DFT results

oxygen vacancy in low-density amorphous InGaZnO4 (5.53 g/cm³), mean over samples by HISS + transition-state theory with r2SCAN prefactors (remark: a learned potential made the glass; not checked against measurements) → E_a of defect diffusion in charge state +2, 100–400 °C 1.62 eV
V_O in amorphous Ga-Zn-O (Ga:Zn = 5:1 at. ratio), 174-atom sample no. 8 by DD-PBE0 + transition-state theory with r2SCAN prefactors (remark: a learned potential made the glass; not checked against measurements) → E_a of defect diffusion in charge state +2, 100–400 °C 1.85 eV, log10 of the diffusion pre-exponential factor D_0 in cm²/s, charge state +2, 100 to 400 °C -1.4
hydrogen interstitial defect in amorphous In-Ga-Zn oxide of metal composition In:Ga:Zn = 1:4:1, 174-atom sample no. 8 by HSE06 (relaxed in HSE06) + transition-state theory with r2SCAN prefactors (remark: a learned potential made the glass; the activation energy is too high, to judge by measurements) → E_a of defect diffusion in charge state +1, 100–400 °C 1.46 eV, log10 of the diffusion pre-exponential factor D_0 in cm²/s, charge state +1, 100 to 400 °C -0.3
interstitial hydrogen in amorphous indium gallium oxide (In:Ga = 1:2), 180-atom sample no. 1 by HSE06 (relaxed in HSE06) + transition-state theory with r2SCAN prefactors (remark: a learned potential made the glass; the activation energy is too high, to judge by measurements; the highest saddle's energy is only estimated) → E_a of defect diffusion in charge state +1, 100–400 °C 1.44 eV, log10 of the diffusion pre-exponential factor D_0 in cm²/s, charge state +1, 100 to 400 °C -1.1
V_O in amorphous In-Zn-O (In:Zn = 1:1 at. ratio), 162-atom sample no. 5 by HSE06 (relaxed in HSE06) + transition-state theory with r2SCAN prefactors (remark: a learned potential made the glass; not checked against measurements; the highest saddle's energy is only estimated; corrected for the glass's own relaxation) → E_a of defect diffusion in charge state +2, 100–400 °C 1.11 eV, log10 of the diffusion pre-exponential factor D_0 in cm²/s, charge state +2, 100 to 400 °C -2.7
interstitial hydrogen in amorphous indium gallium oxide (In:Ga = 1:1), 180-atom sample no. 8 by DD-PBE0 + transition-state theory with r2SCAN prefactors (remark: a learned potential made the glass; the activation energy is too high, to judge by measurements) → E_a of defect diffusion in charge state +1, 100–400 °C 1.57 eV, log10 of the diffusion pre-exponential factor D_0 in cm²/s, charge state +1, 100 to 400 °C -0.5
interstitial hydrogen in amorphous indium zinc oxide (In:Zn = 1:3), 153-atom sample no. 2 by HISS + transition-state theory with r2SCAN prefactors (remark: a learned potential made the glass; the activation energy is too high, to judge by measurements) → E_a of defect diffusion in charge state +1, 100–400 °C 1.55 eV, log10 of the diffusion pre-exponential factor D_0 in cm²/s, charge state +1, 100 to 400 °C -0.4
hydrogen interstitial defect in amorphous In-Ga-Zn oxide of metal composition In:Ga:Zn = 1:2:1, mean over samples by HISS + transition-state theory with r2SCAN prefactors (remark: a learned potential made the glass; the activation energy is too high, to judge by measurements) → E_a of defect diffusion in charge state +1, 100–400 °C 1.33 eV
interstitial hydrogen in amorphous indium gallium oxide (In:Ga = 3:1), 180-atom sample no. 6 by HSE06 (relaxed in HSE06) + transition-state theory with r2SCAN prefactors (remark: a learned potential made the glass; the activation energy is too high, to judge by measurements) → E_a of defect diffusion in charge state +1, 100–400 °C 0.92 eV, log10 of the diffusion pre-exponential factor D_0 in cm²/s, charge state +1, 100 to 400 °C -2.7
interstitial H in amorphous In-Ga oxide (In:Ga = 2:1), 180-atom sample no. 8 by HSE06 + transition-state theory with r2SCAN prefactors (remark: a learned potential made the glass; the activation energy is too high, to judge by measurements) → E_a of defect diffusion in charge state +1, 100–400 °C 1.35 eV, log10 of the diffusion pre-exponential factor D_0 in cm²/s, charge state +1, 100 to 400 °C -1.2